Simulation summary

Co(0001) (clean surface), ordered monolayer of the carboxylic acid C5H10O2 (R-COOH → RCOO* + ½ H2, R = butyl), Γ = 3.81 molecules nm⁻², 1/cell / BEEF-vdW on rev-vdW-DF2 geometries (remark: not checked against measurements; uncertain by about 0.2 μB) / change in spin moment of the ferromagnetic slab upon adsorption 0.0 μB per molecule
shorted PbTiO3-based FeCAP (P4mm phase, (001) orientation) with V(001) electrodes, 16 cation planes thick, ending in TiO2 below and PbO above, bcc V strained to fit the film, abrupt single-domain model / PBEsol on r2SCAN+rVV10 geometries (remark: not checked against measurements; the electrode is strained by up to 7.9%; carriers spilled into the film in r2SCAN+rVV10, so barriers and fields reflect a pinned band edge, not the interface; sensitive to the k-mesh) / difference in average electron barrier height of the two interfaces (polarization up minus down) 0.14 eV
non-crystalline Si3N4, reaction Si-N + HCl → Si-Cl + H-N of one molecule with one Si-N bond, product of attack on a representative 1.65 Å Si–N bond, attacked Si initially coordinated by 4 N, leaving N by 2 Si at 129° to that bond / r2SCAN+rVV10 (remark: a learned potential made the glass; other bonds change too; the molecule splits at another bond first; the attacked bond doesn't fully break) / net atomic charge on the attacked Si (Bader) 3.13 e / q_Bader(leaving N) -1.98 e / partial charge (Bader) on the molecule's Cl -0.81 e / net Bader charge on the transferring H 0.42 e
dinickel silicide (Pnma, No. 62), freestanding [001]-oriented nanowire, 0.64 nm in diameter,, modeled as a periodic Ni14Si7 cell of 21 atoms / r2SCAN meta-GGA / calculated band gap 0.03 eV [experiment: undoped Ni2Si (Pnma): band gap 0 eV (metallic, no gap)]
amorphous InGaZnO4 (cooled at 270 K/ps), O atom (bonded to 1 In and 3 Zn; 3.48 Å from the defect) at an O vacancy (charge 0; the missing O was bonded to 1 In and 2 Zn; nearest metals Zn at 1.4 Å, In at 1.7 Å, Zn at 1.8 Å, In at 3.2 Å and Zn at 3.5 Å) / HSE06 on r2SCAN geometries (remark: such values missed their lab check; a learned potential made the glass; the structure isn't a minimum in HSE06) / C_Q (e²qQ/h) of ¹⁷O 3.42 MHz
rutile tin(IV) oxide, Ce at the Sn position / r2SCAN meta-GGA (remark: this charge state isn't settled) / dNN(Ce–O) at q = +1 2.14 Å / off-centre displacement of the Ce atom at charge +1 0.17 Å
SiHBr2(ads) → SiBr2(ads) + H(ads) on Si-terminated TaSi2(10-12) / harmonic transition-state theory on r2SCAN+rVV10//rev-vdW-DF2 (remark: the same calculation in rev-vdW-DF2 missed its lab check on barriers) / lg(k_fwd/s⁻¹) at 200 °C 11.2 / lg(k_fwd/s⁻¹) at 300 °C 11.6 / lg(k_fwd/s⁻¹) at 400 °C 11.9 / lg(k_rev/s⁻¹) at 300 °C, site-normalised, unit coverages 10.4
[As(OH)3] in aqueous solution, trigonal-pyramidal geometry, singlet state / ωB97M-V/SMD//B3LYP-D4 with no outer waters / minimum As–OH Wiberg bond order 0.78 / largest As–O(hydroxo) Wiberg bond index 0.80